At the PBE level, Li10PNCl4 in Pm shows a mean N–neighbor distance (8 nearest neighbors) of 2.152 Å and a mean P–neighbor distance (8 nearest neighbors) of 2.425 Å.